{"compound": "orthorhombic B₃N₂P", "space_group": "Imm2", "method": "GFN1-xTB (tight binding)", "volume [Å³ per atom]": 8}